Simulation summary

Sn3SSeTe (space group P3m1); LDA; bulk modulus K: 60 GPa
InSbSeTe2 (space group R3m); PET-OMat-S+D3(BJ) (machine-learned potential); bulk modulus K: 33 GPa